First-principles data

Calculations on the Sb_Ge-H_i complex in diamond-cubic Ge (at the measured lattice, charge 0) with r²SCAN yield a Bader charge of Ge (one atom 0.7 Å from the defect's centre) of 0.26 e, a Bader charge of Ge (mean over 3 atoms 2.5 Å from the defect's centre) of 0.00 e, a Bader charge of Ge (mean over 3 atoms 4.0 Å from the defect's centre) of 0.04 e, a Bader charge of Ge (mean over 3 atoms 4.2 Å from the defect's centre) of -0.02 e, a Bader charge of Ge (mean over 3 atoms 4.6 Å from the defect's centre) of 0.02 e and a Bader charge of Ge (one atom 4.8 Å from the defect's centre) of 0.00 e.
Calculations on Ge at an Ta site in a-Ni50Ta50 (mean over sites) with r²SCAN (remark: a learned potential made the glass) yield a Bader charge of Ge of -0.62 e, a Bader volume of Ge of 16.5 Å³, a magnetic moment of Ge of 0 μB and a distance from Ge to its nearest atom of 2.35 Å.